{"compound": "Cd8Te7S", "space_group": "F-43m", "method": "r2SCAN+rVV10", "density [g/cm³]": 5.69, "energy above competing phases [meV/atom]": 18, "cohesive energy [eV/atom]": 2.48}
{"compound": "Tb₅GeTe₅", "space_group": "C2/m, monoclinic", "method": "r²SCAN", "volume [Å³ per atom]": 31.2}
{"compound": "barium copper phosphide BaCu₆P₂", "space_group": "P4/mmm, tetragonal", "method": "r²SCAN", "magnetic moment [μB per atom]": 0.00}
{"compound": "lead gold titanium oxide Pb₁₆AuTi₁₅O₄₈", "space_group": "I4mm, tetragonal", "method": "r²SCAN", "remark": "the magnetic order is undecided", "magnetic moment [μB per atom]": 0.01}
{"compound": "Sb₄Se₃S₃", "space_group": "Pmc2₁, orthorhombic", "system": "interstitial bromine (Brᵢ)", "method": "the study of a defect (r2SCAN+rVV10, against HSE06's band edges)", "defect's formation energy in mid-gap, under the growth that favours it [eV]": 1.43, "interstitial's formation energy in mid-gap, from its element [eV]": 0.35}
{"compound": "A15 Nb₃Os", "method": "GGA-PBEsol", "formation energy [eV per atom]": -0.25}
{"compound": "InSb₂Te₄", "space_group": "R3̄m, rhombohedral", "method": "r2SCAN+rVV10", "magnetic moment [μB per atom]": 0.00}
{"compound": "Mn2Pt6B", "space_group": "Fm-3m", "method": "r²SCAN", "remark": "the magnetic order is undecided", "magnetic moment [μB per atom]": 1.08}
{"compound": "LaNiSn2", "space_group": "Cmcm", "method": "r2SCAN+rVV10", "formation energy [eV per atom]": -0.73}
{"compound": "titanium tin oxide Ti₄SnO₁₀", "space_group": "P1̄, triclinic", "method": "r²SCAN", "density [g/cm³]": 4.83, "energy above competing phases [meV/atom]": 30, "cohesive energy [eV/atom]": 6.36}
{"compound": "SnTe5", "space_group": "P2/m", "method": "optB86b-vdW", "density [g/cm³]": 6.49, "energy above competing phases [meV/atom]": 39, "states at Fermi level [per eV per atom]": 0.50}
{"compound": "ZrPt₈ intermetallic", "space_group": "I4/mmm, tetragonal", "method": "r²SCAN", "shear modulus [GPa]": 85, "Young's modulus [GPa]": 229}
{"compound": "Sb₄Te₂Se", "space_group": "R3̄m, rhombohedral", "method": "r2SCAN+rVV10", "calculated band gap [eV]": 0.00}
{"compound": "yttrium nitride Y₂N", "space_group": "R3̄m, rhombohedral", "system": "spin-paired calculation", "method": "rev-vdW-DF2", "density [g/cm³]": 5.15, "states at Fermi level [per eV per atom]": 0.706}
{"compound": "NaSr₂Ga₇ intermetallic", "space_group": "C222, orthorhombic", "system": "(001) facet", "method": "r²SCAN", "surface energy [J/m²]": 0.63}
{"compound": "cadmium indium fluoride CdIn₂F₄", "space_group": "I4/mmm, tetragonal", "method": "r2SCAN+rVV10", "density [g/cm³]": 6.13, "energy above competing phases [meV/atom]": -1, "cohesive energy [eV/atom]": 3.62}